HSE06 run on ordered MgGeP1.5As0.5 in C2 finished: average distance from the Ge site to its 4 nearest neighbors = 2.357 Å
r2SCAN+D3(BJ) run on C4N4O4Ge in P21/c finished: average distance from the Ge site to its 4 nearest neighbors = 1.793 Å
PBEsol run on magnesium orthogermanate (Mg2GeO4) in P-3m1 (remark: doubtful) finished: average distance from the Ge site to its 4 nearest neighbors = 1.776 Å